Computed values

| formula | space group | case | functional | remark | result |
|---|---|---|---|---|---|
| amorphous InGaZnO4 (cooled at 270 K/ps) | - | Ga atom (bonded to 4 O; 3.34 Å from the defect) at an O vacancy holding one H (charge -1; as H on metal; the missing O was bonded to 2 In and 1 Zn; nearest metals In at 1.9 Å, In at 2.0 Å, In at 2.6 Å, Ga at 3.2 Å and Ga at 3.3 Å) | LAK on r2SCAN geometries | such values missed their lab check; a learned potential made the glass; metals trap two of the electrons, and in HSE06 such forms are almost never as stable as charge +1; includes a lasting rearrangement of the glass | ⁷¹Ga quadrupolar coupling constant C_Q 21.6 MHz |
| H/Rh(111) with 4.0 H atoms nm⁻² adsorbed on the originally clean surface | - | 0.75 nm² cell | r2SCAN+rVV10 | r2SCAN+rVV10's magnetism here may be an artefact; this method missed its lab check on level shifts | Φ 5.31 eV; work-function difference, modified minus unmodified surface 0.07 eV |
| YMgTl | P-62m | r2SCAN structure | r2SCAN + spin-orbit coupling | - | ballistic conductance per unit area across the (0001) plane 0.0695 ×10¹⁵ S/m²; ballistic conductance per unit area across the (10-10) plane 0.0409 ×10¹⁵ S/m²; ballistic conductance per unit area across the (11-20) plane 0.0404 ×10¹⁵ S/m²; ballistic conductance per unit area across the (10-11) plane 0.0648 ×10¹⁵ S/m² |
| NiAl | Pm-3m | in shear on (123) along [11-1], other stresses relaxed | DFT (r2SCAN) | - | bond length d of the most stretched Ni–Ni pair at a shear strain of 0% 2.860 Å; bond length d of the most stretched Ni–Ni pair at a shear strain of 1.4% 2.877 Å; bond length d of the most stretched Ni–Ni pair at a shear strain of 3.5% 2.905 Å; bond length d of the most stretched Ni–Ni pair at a shear strain of 7% 2.963 Å; bond length d of the most stretched Ni–Ni pair at a shear strain of 10.5% 3.030 Å; bond length d of the most stretched Ni–Ni pair at a shear strain of 14% 3.110 Å |
| (101) face of alpha-cristobalite SiO₂ carrying 4.9 hydroxyls per square nanometre as single silanols | - | surface O atom (bonded to Si, and to Zn of the adsorbate; 0.2 Å below the adsorbate-free surface's top heavy atom) beside the adsorbed product of the step Zn-O-H* + Hf(NMe2)4 → Zn-O-Hf(NMe2)3* + HNMe2 (earlier: ZnMe2 binds at O-H and loses Me as CH4, then H2O replaces the grafted group's Me with OH, releasing CH4), coverage 0.61 per nm² | r2SCAN ΔSCF on r2SCAN+rVV10 geometries | its lab check passed, but had no case like this; the product may have lower forms | binding energy Eb of the oxygen 1s level with respect to the vacuum level of the surface without adsorbates (calibrated to one measured line) 536.09 eV; O 1s core-level shift with respect to the substrate line -1.88 eV; O 1s initial-state shift vs. the substrate line -1.35 eV; final-state contribution to the O 1s core-level shift relative to the substrate peak -0.53 eV |
| scandium-doped zinc blende AlN, 50 at.% on the cation sublattice | - | stress-free, one quasi-random Al24Sc24N48 cell | r2SCAN+rVV10 | not checked against measurements | ΔE relative to wurtzite 54.4 meV per formula unit |
| gas-phase dissociation ZrCl2(OiPr)⁻ → ZrCl(OiPr)⁻ + Cl | - | - | ωB97M-V//ωB97X-D3(BJ) | not checked against measurements | 0 K dissociation energy 5.24 eV |
| gas-phase dissociative electron attachment e⁻ + SiMe3(NEt2) → SiMe2(NEt2)⁻ + CH3 | - | - | CCSD(T)//ωB97X-D3(BJ) | not checked against measurements | 0 K thermochemical threshold energy 2.93 eV |
| a-In–Ga–Zn–O with cation ratio In:Ga:Zn = 5:1:6 | - | O atom (bonded to 1 In and 3 Zn; 3.99 Å from the defect) at interstitial H (charge -1; as a hydroxyl; nearest metals Zn at 2.4 Å, In at 2.6 Å, In at 2.8 Å, In at 2.9 Å and In at 3.1 Å) | DFT (r2SCAN) | such values missed their lab check; a learned potential made the glass; metals trap two of the electrons, and in HSE06 such forms are almost never as stable as charge +1; includes a lasting rearrangement of the glass | oxygen-17 quadrupolar coupling C_Q -1.58 MHz; EFG asymmetry parameter η 0.77 |
| Ni₂Al₃ | P-3m1 | point defect Alᵢ | RPBE + defect scattering theory | not checked against measurements | direction-averaged residual resistivity per atomic percent in the dilute limit 4.45 μΩ cm per at.% |
| Si(111), with one H on each top Si atom | - | etch step (*Si)SiCl3 → *SiCl + SiCl2(g) (SiCl2 leaving; once the site has reacted with 2 HCl), 1.15 nm² cell | transition-state theory on rev-vdW-DF2//r2SCAN+rVV10 | r2SCAN+rVV10 missed its lab check on barriers; its electronic state is in doubt | log10 of the rate constant of the barrier-crossing step at 25 °C, with k in s⁻¹ -12.9; log10 of the rate constant of the barrier-crossing step at 250 °C, with k in s⁻¹ -1.7; log10 of the rate constant of the barrier-crossing step at 600 °C, with k in s⁻¹ 4.3 |
| HfO₂ | - | recoiling O atom, monoclinic baddeleyite structure, axes a < b < c, β = 99°, bonded to 4 Hf, 192-atom cell at 0 K, kicked about 3° off [001], 50° from pointing at a bonded neighbour, on a line that passes 0.2 Å from the O atom 2.6 Å ahead | r2SCAN molecular dynamics | - | maximum displacement of the primary knock-on atom after a recoil of 11.9 eV 1.32 Å; maximum displacement of the primary knock-on atom after a recoil of 17.2 eV 1.98 Å; maximum displacement of the primary knock-on atom after a recoil of 18.8 eV 2.34 Å |
| amorphous oxide of In and Ga in the atomic ratio 1:1 | - | O atom (bonded to 2 In and 1 Ga; 3.16 Å from the defect) at interstitial H (charge -1; as H on metal; nearest metals In at 1.8 Å, Ga at 2.7 Å, In at 2.8 Å, Ga at 2.9 Å and Ga at 3.1 Å) | DFT (r2SCAN) | not checked against measurements; a learned potential made the glass; usually not the lowest form at this charge; without the cell's charged background, about 0.2 eV higher per unit of positive charge; with the core hole its sign may differ | initial-state O 1s binding energy relative to the average for oxygen in the defect-free film 0.07 eV; initial-state oxygen 1s core-electron binding energy minus that of the same atom without the defect 0.06 eV |
| arsenic-doped Si₃Ge (P-4m2) containing 7.5×10²⁰ cm⁻³ of substitutional As_Si (2.08% of that sublattice) | - | ordered alloy, periodic array of neutral dopants, site beside 2 Si and 2 Ge, at the undoped r2SCAN lattice, site symmetry mm2, no spin-orbit coupling | TASK on r2SCAN geometries | the same calculation in HSE06 missed its lab check; another form is close in energy, and other methods may prefer it; the sampled k-points may miss some valleys | electron optical effective mass (undoped host, same electron concentration, jellium background) 0.432 m_0; unscreened plasma frequency of the undoped host with the same number of electrons in a jellium background 1.55 eV |
| gaseous PdH(acac)⁻ | - | doublet, anion of: (acetylacetonato)hydridopalladium | ωB97X-D3(BJ) | - | net atomic charge of palladium in the Hirshfeld scheme 0.16 e; Hirshfeld charge on the terminal H atom bonded to the central Pd -0.36 e; Hirshfeld charge on the 2,4-pentanedionato ligand -0.80 e; Hirshfeld spin on Pd 0.84; unpaired spin population on the terminal H of the central Pd from Hirshfeld analysis 0.08; Hirshfeld spin population on the acetylacetonato ligand 0.08 |
| m-ZrO₂ | - | interstitial Hf (Hfᵢ) diffusion, path: the lowest for long-range travel along one line, charge +4 | hybrid DFT (HSE06) | a rival form or path lies close; not checked against measurements | ΔVm (> 0 if the migration barrier rises under compression) 5.4 Å³; ∂Em/∂ε_biax in the (001) plane, tensile strain positive 83 meV/%; strain coefficient of the migration energy under uniaxial tension along [100] -59 meV/% |